DFT results

Within r²SCAN with HSE06's shift, a-Ge-S-Sb (33 at.% S and 32 at.% Sb, balance Ge) (remark: a learned potential made the glass; this method failed a lab check: Tauc gap, between like materials) is found to have a calculated Tauc gap of 0.548 eV.

amorphous aluminum yttrium silicon oxide (Y/(Al+Y+Si) = 0.3, Si/(Al+Y+Si) = 0.2) was studied in r²SCAN with HSE06's shift (remark: a learned potential made the glass), where its calculated Tauc gap equals 6.12 eV and its refractive index at 633 nm equals 1.725.

amorphous aluminum lanthanum silicon tantalum oxide (La/(Al+La+Si+Ta) = 0.18, Si/(Al+La+Si+Ta) = 0.18, Ta/(Al+La+Si+Ta) = 0.14) was studied in r2SCAN (remark: a learned potential made the glass), where its formation energy equals -3.186 eV/atom.

amorphous Si86Al14 oxynitride with 60% N was studied in r²SCAN with HSE06's shift (remark: a learned potential made the glass), where its calculated Tauc gap equals 4.68 eV and its refractive index at 633 nm equals 1.816.

Within r²SCAN with HSE06's shift, amorphous silicon titanium barium lanthanum oxide (Ti/(Si+Ti+Ba+La) = 0.2, Ba/(Si+Ti+Ba+La) = 0.15, La/(Si+Ti+Ba+La) = 0.12) (remark: a learned potential made the glass) is found to have a calculated Tauc gap of 4.71 eV and a refractive index at 633 nm of 1.758.

amorphous Zr50Ti35Nb15 oxide was studied in r²SCAN+rVV10 (remark: a learned potential made the glass), where its density equals 4.756 g/cm³, its Young's modulus equals 111 GPa, its mean coordination of the cations equals 6.02, its mean bond length equals 2.045 Å and its formation energy equals -3.39 eV/atom.

amorphous Ge32Ga16Se52 was studied in r²SCAN with HSE06's shift (remark: a learned potential made the glass), where its refractive index at 1550 nm equals 3.190.

a-Te-As-Sb-Ge (24 at.% As, 13 at.% Sb and 11.5 at.% Ge, balance Te) was studied in r²SCAN+D3 (remark: a learned potential made the glass), where its formation energy equals 0.0666 eV/atom.

Within a learned potential, a-S-As-Ge (24 at.% As and 20 at.% Ge, balance S) is found to have a density of 2.964 g/cm³, a number density of 35.38 atoms/nm³ and a mean coordination of 2.646.

amorphous tin zinc magnesium aluminum oxide (Zn/(Sn+Zn+Mg+Al) = 0.22, Mg/(Sn+Zn+Mg+Al) = 0.17, Al/(Sn+Zn+Mg+Al) = 0.11) was studied in r2SCAN (remark: a learned potential made the glass), where its static dielectric constant equals 13.0.

a-S-As-Ge-Ga (22 at.% As, 9 at.% Ge and 7 at.% Ga, balance S) was studied in r²SCAN+D3 (remark: a learned potential made the glass), where its formation energy equals -0.225 eV/atom.

Within r2SCAN, a-Si-Se-S (32 at.% Se and 28 at.% S, balance Si) (remark: a learned potential made the glass) is found to have a static dielectric constant of 5.94.